First-principles data

non-crystalline SiO₂ with 4.1 surface OH per nm², reaction O-H* + (O)2MoCl3* → (O)3MoCl2* + HCl (later ligand exchange; following O-H* + MoCl5 → O-MoCl4* + HCl and then O-H* + O-MoCl4* → (O)2MoCl3* + HCl; the grafted Mo is bonded to two O of the surface), 1.45 nm² slab cell / RPBE//r2SCAN+rVV10 (remark: not checked against measurements; one patch of a glass that a learned potential made) / energy of reaction to the separated products 0.43 eV / reaction energy ΔE before by-product desorption, products adsorbed 0.86 eV / product desorption energy -0.43 eV
O-transfer step from adsorbed COOH to the Mo(111) surface, COOH* → COH* + O* / rev-vdW-DF2 (remark: not checked against measurements) / reaction energy for separately adsorbed reactants and products -0.73 eV
step in which adsorbed RuCl₂(CO)₃ and adsorbed Zn react to give adsorbed RuCl(CO)₃ and adsorbed ZnCl on Ru(0001) / optB88-vdW//rev-vdW-DF2 (remark: this method puts whole depositions too far uphill) / reaction energy for separately adsorbed reactants and products -0.24 eV
hydroxylated bixbyite In₂O₃(111), OH_br density = 3.4 nm⁻² (br = bridging), reaction OH* + MeSO3H → O3SMe* + H2O (surface group's replacement), 1.78 nm² slab cell / RPBE//r2SCAN+rVV10 (remark: not checked against measurements) / energy change from the separated reactants to the separated products, at the energetically preferred site found -0.82 eV
transfer of one hydrogen atom from adsorbed MoO(NH₃)(OH) to the Mo/N-terminated β-Mo₂N(001) surface to leave adsorbed MoO₂(NH₃) / RPBE//rev-vdW-DF2 (remark: this method puts whole depositions too far uphill) / reaction energy for separately adsorbed reactants and products -0.58 eV
Si(100)-(2×1), with one H on each dimer atom, etch step (*Si)SiCl3 → *SiCl + SiCl2(g) (SiCl2 leaving; once the site has reacted with 2 HCl), 1.18 nm² cell / rev-vdW-DF2//r2SCAN+rVV10 (remark: r2SCAN+rVV10 missed its lab check on desorption) / E_rxn to the isolated products 1.60 eV / E_des of the gaseous product 0.37 eV
reaction acac* + HI* → Hacac* + I* on Co(0001), Hacac: acetylacetone (enol), acac: acetylacetonate / rev-vdW-DF2 (remark: not checked against measurements) / reaction energy for separately adsorbed reactants and products -1.39 eV
*CH₃C(CH₃)N → *CH₃C(CH₂)N + *H on NiSi₂(111) (Si-terminated) / rev-vdW-DF2 (remark: not checked against measurements) / reaction energy for separately adsorbed reactants and products -0.03 eV
the reaction CH3CHCH2* → CH3CHCH* + H* on Al-terminated RuAl(100) / r2SCAN+rVV10//rev-vdW-DF2 (remark: not checked against measurements) / reaction energy for separately adsorbed reactants and products 0.52 eV
reaction Co(cyclo[C(CHCH3)CHCHCHCH])(EtCp)* → Co(EtCp)* + cyclo[C(CHCH3)CHCHCHCH]* on Si-terminated CoSi2(111) / r2SCAN+rVV10//rev-vdW-DF2 (remark: this method puts whole depositions too far uphill) / reaction energy for separately adsorbed reactants and products -1.64 eV
bimolecular surface reaction of Rh(PF₃)₂ and AlH₃Cl adsorbates to RhH(PF₃)₂ and AlH₂Cl adsorbates on the (111) face of rhodium / rev-vdW-DF2 (remark: this method puts whole depositions too far uphill; a bond is so stretched that an adsorbate may be little more than its pieces; a ligand is bound by another atom than usual) / reaction energy for separately adsorbed reactants and products -0.14 eV
clean (100)-oriented TiN surface, reaction WF6 → WF5* + F* at a full inhibitor layer of aniline (bound by aniline → C6H6N* + ½ H2; 4.5 per nm²), lateral cell area: 1.78 nm² / optB88-vdW//r2SCAN+rVV10 (remark: not checked against measurements; other bonds change too) / reaction energy from the separated reactants to the adsorbed products -1.60 eV